Within vdW-DF-cx, WMoS3Te in P3m1, #156 (ε_biaxial = +3%, strain plane (0001) in the ordered-cell basis) is found to have a theoretical gap between filled and empty levels of 0.000 eV.

Within HSE06@PBE, a neutral C-on-Zr antisite in ZrSiC2 in R3m (under +3.6% of biaxial strain in the (0001) plane (on the ordered crystal's own axes), 28-atom cell) is found to have a theoretical gap between filled and empty levels of 0.884 eV.

A neutral hydrogen-site vacancy (VH) (site 1 of 2) in alpha-LiH2N in I-4, #82 (64-site supercell) was studied in HSE03, where its theoretical gap between filled and empty levels equals 2.463 eV, its net spin moment of the cell equals 1 μB and its largest spin moment on one atom equals 0.588 μB.

Within DFT (LDA), a neutral antimony-on-indium antisite (SbIn) (site 6 of 7) in In7GaAsSb7 in P1, #1 (32-site supercell) is found to have a theoretical gap between filled and empty levels of 0.000 eV.